Crystal & System & Theory & Remark & Zn 2p core-level shift (CLS) from the mean Zn binding energy in the pristine film [eV] \\
\hline
amorphous oxide of In and Zn in the atomic ratio 2:1 & Zn atom (with a share of the trapped electrons; neighbours O at 1.90, 1.94 and 2.19 Å; nearest metal In at 2.72 Å; 1.76 Å from the defect) at an O vacancy with one H 3.8 Å away (charge -1; as H on metal; the missing O was bonded to 3 In and 1 Zn; the metals nearest to the vacant site are Zn at 1.8 Å, In at 1.8 Å, In at 2.2 Å, Zn at 2.9 Å and In at 3.2 Å) & HSE06 ΔSCF on r²SCAN geometries & not checked against measurements; a learned potential made the glass; it may ionize in a larger cell; metals trap two of the electrons, and in HSE06 such forms are almost never as stable as charge +1; without the cell's charged background, about 0.2 eV higher per unit of positive charge & -0.04 \\
amorphous InGaZnO$_4$ quenched at 3 K/ps & Zn atom (neighbours O at 1.93, 2.02, 2.04 and 2.25 Å; H at 1.82 Å; nearest metal In at 2.80 Å; 1.82 Å from the defect) at an O vacancy with one H 2.2 Å away (charge -1; as H on metal; the missing O was bonded to 1 In, 1 Ga and 2 Zn; the metals nearest to the vacant site are Ga at 1.7 Å, Zn at 1.8 Å, Zn at 2.3 Å, In at 2.4 Å and Zn at 2.9 Å) & LAK ΔSCF on r²SCAN geometries & not checked against measurements; a learned potential made the glass; metals trap two of the electrons, and in HSE06 such forms are almost never as stable as charge +1; without the cell's charged background, about 0.2 eV higher per unit of positive charge & -0.08 \\